Simulation summary

tetragonal Sr$_{2}$Ag$_{2}$NiO$_{2}$Se$_{2}$ (I4/mmm) by r2SCAN+rVV10 -> density 6.64 g/cm³, energy above competing phases 17 meV/atom, cohesive energy 4.44 eV/atom